{"formula": "Cs2ThBr3Cl2I", "sg": "Fmm2", "xc": "HISS", "remark": "doubtful: it includes the strain energy of another functional's geometry", "ΔE_mix vs. I4mm Cs2ThBr5I and I4mm Cs2ThCl5I [meV per atom]": -0.557}